DFT results

Within LDA+U+SOC, the (001) facet of TiMnO₄ (space group P2/c, No. 13) (7.3-Å-thick slab) (remark: not the ground state) is found to have a largest spin moment on one atom of 3.021 μB and a largest orbital moment on one atom, in size of 0.027 μB. Within HISS, a sheet of CrPd2O6 (space group C2/m) (3 layers) is found to have a largest spin moment on one atom of 1.837 μB. Within MS1, Cs4CdFeF8 (space group Cmmm) is found to have a largest spin moment on one atom of 3.701 μB.